Simulation summary

TM predicts that Ga2B2As3Sb [P3m1] (+2% biaxial strain in the (10-10) plane, other dimensions held) has a density of states within about 0.2 eV of the Fermi level of 0.183 states/eV per atom.
RPA@r2SCAN gives LiCrS₂ [P-3m1] (remark: not the ground state; doubtful: it includes the strain energy of another functional's geometry) a formation energy of -1.30 eV/atom.
DFT-HSE06 gives Ca₃Mn₂FeO₉ [P3m1] a magnetic moment of 0.27 μB/atom.
DFT-r2SCAN predicts that NaAgGaAlO₄ [C2] has a volume of 12.8 Å³/atom.